First-principles data

CaPtP (space group Pmc21), (110) surface, 11.5 Å film by HSE => calculated minimum direct band gap 0.260 eV
ordered Cd₀.₇₅Hg₀.₂₅Sn₀.₅Si₀.₅P₂ (space group C2, No. 5) by GGA-PBEsol => V/N 23.0 Å^3/atom
Ir₆RuMnNb₄ (space group C2/m, No. 12) by PBEsol+DMFT => largest persistent d-electron local moment in the paramagnet 2.000 μ_B, largest equal-time local magnetic moment of any d shell 2.721 μ_B
Hf2V3Pt (space group R-3m), Pd substituting for Pt, 1 in 4 by TM => density of states N(E) averaged over approximately E_F ± 0.4 eV 0.891 states/eV per atom
ZnRhIrSi (space group F4̄3m, No. 216), (110)-oriented surface, 4.2 Å slab by r²SCAN+D3(BJ)+SOC => E_vac − E_F 4.94 eV
ScSbSe₂Te (space group Cm, No. 8) by rVV10 => V/N 28.4 Å^3/atom
nickel(II) metavanadate (space group Amm2, No. 38) by SevenNet-0 (machine-learned potential) (remark: without LO-TO splitting) => maximum zone-center phonon frequency (no LO-TO splitting) 1004 cm-1
L10 AuCu (space group P4/mmm) by optB86b-vdW => density of states N(E) averaged over approximately E_F ± 0.4 eV 0.275 states/eV per atom
ordered Cd₀.₂₅Zn₀.₇₅Se₀.₅Te₀.₅ (space group R3m, No. 160), (112̄0)-oriented surface, 4.2 Å slab by r²SCAN+D4 => electron affinity χ 3.15 eV
Ta₆Y₃ON₁₁ (space group Amm2, No. 38), near pair by PET-OMAD-S (machine-learned potential) => pair interaction energy E_int (negative values indicate attraction) 0.105 eV
Pd₃NbZr₄ (space group P4/mmm, No. 123), (110)-oriented surface, 12.0 Å slab by PET-MAD-S 1.6 (machine-learned potential) => surface energy σ 1.67 J m-2
Cu₅Pt₂Rh (space group I4/mmm, No. 139), neutral copper-on-platinum antisite defect, supercell of 32 atoms by r²SCAN+D3(BJ) => density of states N(E) averaged over approximately E_F ± 0.4 eV 0.744 states/eV per atom
NiTeO₄ (space group P2₁/c, No. 14), substitutional nitrogen impurity at the oxygen site (next to 2 Ni and 1 Te), 1 out of 24 by r²SCAN => net spin magnetic moment per cell 1 μ_B, largest atomic spin magnetic moment 1.705 μ_B
Ag₂SbTe₂Se (space group Cmc2₁, No. 36), (010)-oriented surface, 10.8 Å slab by r²SCAN => nearest-neighbor distance averaged over all atoms 2.684 Å, film thickness measured between the outermost atomic centers 8.814 Å, shortest interatomic distance 2.557 Å
CdAuKS₂ (space group P2/c, No. 13) by vdW-DF-C09 => calculated minimum direct band gap 2.473 eV
IrRu₂Si₃ (space group P4/mmm, No. 123), (110)-oriented surface, 10.4 Å slab by r²SCAN+SOC => density of states N(E) averaged over approximately E_F ± 0.2 eV 0.284 states/eV per atom